Calculated properties

According to DFT-PBEsol, tetragonal ordered Ga$_{0.5}$Al$_{0.5}$N (#129) ((001) biaxial strain, ε = -0.8%) has a calculated min. direct gap of 2.340 eV.
According to DFT-HSE06, rhombohedral Ba1 Ca2 I6 (#166) has a calculated band gap of 3.91 eV.